First-principles data

| Compound | Space group | Functional | Theoretical band gap [eV] |
|---|---|---|---|
| CuMg30O32Ti | P4/mmm | HSE06 hybrid DFT | 3.3 |
| dicobalt nitride | Pbcn | r2SCAN meta-GGA | 0.0 |